Crystal  System  Theory  Remark  Result
amorphous HfO2 with 6.7 OH per nm²  reaction [C6H5N]H* + Hf(NMe2)4 → [C6H5N]Hf(NMe2)3* + HNMe2 (Hf(NMe2)4 = tetrakis(dimethylamido)hafnium) at a full inhibitor layer of aniline (bound by aniline + OH* → C6H6N* + H2O; 4.2 per nm²), less one molecule per cell,, 1.19 nm² cell, gas at 10 Pa  transition-state theory on ωB97M-V//r²SCAN+rVV10  not checked against measurements; one patch of a glass that a learned potential made; with estimated vibrations  log10 of the first-order rate constant for reaction of the adsorbed species, in s⁻¹, at 250 °C -4.3
amorphous SiO2 surface bearing 4.1 OH groups per nm²  reaction [C5H13O2Si]* + Ru(tmm)(CO)3 → [C5H13O2Si]Ru(tmm)(CO)2* + CO (Ru(tmm)(CO)3 = tricarbonyl(trimethylenemethane)ruthenium) at a full inhibitor layer of trimethoxy(propyl)silane (bound by Si(nPr)(OMe)3 + H* → SiC5H13O2* + CH4O; 2.8 per nm²), less one molecule per cell,, lateral cell area 1.45 nm², under 10 Pa of gas  transition-state theory on ωB97M-V//r²SCAN+rVV10  not checked against measurements; an unconfirmed saddle; one patch of a glass that a learned potential made; the slab has a lower form; with estimated vibrations  log10 of the first-order rate constant for reaction of the adsorbed species, in s⁻¹, at 250 °C -6.8
(0001) surface of β-Si3N4 with 6.0 OH and 6.0 NH groups per square nanometre  reaction O-H* + HfCp2Cl2 → O-Hf(C5H5)Cl2* + CpH (HfCp2Cl2 = dichlorobis(cyclopentadienyl)hafnium), lateral cell area 1.50 nm², under 10 Pa of gas  transition-state theory on ωB97M-V//r²SCAN+rVV10  r2SCAN+rVV10 missed its lab check on sticking probabilities; the slab has a lower form; with estimated vibrations  log10 of the first-order rate constant for reaction of the adsorbed species, in s⁻¹, at 250 °C -4.4
amorphous TiO2 surface bearing 4.1 OH groups per nm²  reaction BuPO3H2 → O2P(OH)Bu* + H* (by O-H scission; BuPO3H2 = butylphosphonic acid), lateral cell area 1.46 nm², under 10 Pa of gas  transition-state theory on rev-vdW-DF2//r²SCAN+rVV10  this method missed its lab check on sticking probabilities; one patch of a glass that a learned potential made  log10 of the first-order rate constant for reaction of the adsorbed species, in s⁻¹, at 250 °C 10.1
amorphous Ta2O5 surface bearing 4.7 OH groups per nm²  reaction MoF6 → MoF5* + F* (with one of the surface's O pulled off it and onto the Mo in the product's settled form), lateral cell area 1.27 nm², under 10 Pa of gas  transition-state theory on ωB97M-V//r²SCAN+rVV10  r2SCAN+rVV10 missed its lab check on sticking probabilities; includes a surface proton's move; one patch of a glass that a learned potential made; the slab has a lower form; with estimated vibrations  log10 of the first-order rate constant for reaction of the adsorbed species, in s⁻¹, at 250 °C 7.4
amorphous Al2O3 surface bearing 7.2 OH groups per nm²  reaction [C4H10O3Si]H* + MoO2Cl2 → [C4H10O3Si]MoO2Cl* + HCl at a full inhibitor layer of butyltrihydroxysilane (bound by Si(nBu)(OH)3 + OH* → SiC4H11O3* + H2O; 3.6 per nm²), less one molecule per cell,, lateral cell area 1.11 nm², under 10 Pa of gas  transition-state theory on HSE06-D3(BJ)//r²SCAN+rVV10  not checked against measurements; an unconfirmed saddle; one patch of a glass that a learned potential made; the reference layer relaxed to a lower form; the slab has a lower form; with estimated vibrations  log10 of the first-order rate constant for reaction of the adsorbed species, in s⁻¹, at 400 °C 5.3
bare W(110)  reaction [C4H10O3P]H* + Ru(EtCp)2 → [C4H10O3P]Ru(EtCp)* + EtCpH (Ru(EtCp)2 = bis(ethylcyclopentadienyl)ruthenium) at a full inhibitor layer of butylphosphonic acid (bound by BuPO3H2 → PC4H10O3* + ½ H2; 5.4 per nm²), less one molecule per cell,, 1.48 nm² cell, gas at 10 Pa  transition-state theory on optB88-vdW//r²SCAN+rVV10  not checked against measurements; from a constrained structure, not a true saddle; the reference layer relaxed to a lower form; with estimated vibrations  log10 of the first-order rate constant for reaction of the adsorbed species, in s⁻¹, at 250 °C -39.5
bare ruthenium(0001)  reaction Hf(OtBu)4 → Hf(OtBu)3* + OtBu* (Hf(OtBu)4 = tetrakis(tert-butoxo)hafnium) at a full inhibitor layer of bis(dimethylamino)dimethylsilane (bound by SiMe2(NMe2)2 → SiC6H17N2* + ½ H2; 1.9 per nm²), less one molecule per cell,, lateral cell area 1.57 nm², under 10 Pa of gas  transition-state theory on rev-vdW-DF2//r²SCAN+rVV10  not checked against measurements; with estimated vibrations  log10 of the first-order rate constant for reaction of the adsorbed species, in s⁻¹, at 250 °C -16.0
amorphous Si2N2O with 1.7 NH2, 3.4 OH and 3.4 NH per nm²  reaction OH* + BuSH → SBu* + H2O (BuSH = butanethiol), 1.18 nm² cell, gas at 10 Pa  transition-state theory on HSE06-D3(BJ)//r²SCAN+rVV10  r2SCAN+rVV10 missed its lab check on sticking probabilities; its edge-sharing tetrahedra may be unusually reactive; one patch of a glass that a learned potential made; the slab has a lower form; with estimated vibrations  log10 of the first-order rate constant for reaction of the adsorbed species, in s⁻¹, at 250 °C -4.1
bare molybdenum(110)  reaction Mo(NMe2)4 → Mo(NMe2)3* + NMe2* (Mo(NMe2)4 = tetrakis(dimethylamido)molybdenum) at a full inhibitor layer of (dimethylamino)trimethylsilane (bound by SiMe3(NMe2) → SiC5H14N* + ½ H2; 2.0 per nm²), lateral cell area 1.54 nm², under 10 Pa of gas  transition-state theory on rev-vdW-DF2//r²SCAN+rVV10  not checked against measurements; a structure isn't fully relaxed; from a constrained structure, not a true saddle; the inhibitors move aside, over an unknown barrier; the top may be a constrained point on the way into the layer; with estimated vibrations  log10 of the first-order rate constant for reaction of the adsorbed species, in s⁻¹, at 250 °C -22.3
clean TiN(100)  reaction hexyne → C6H9* + H* (by C-H scission, with the H going to the surface's N; hexyne = 3-hexyne), lateral cell area 1.16 nm², under 10 Pa of gas  transition-state theory on optB88-vdW//r²SCAN+rVV10  r2SCAN+rVV10 missed its lab check on sticking probabilities; with estimated vibrations  log10 of the first-order rate constant for reaction of the adsorbed species, in s⁻¹, at 250 °C 2.0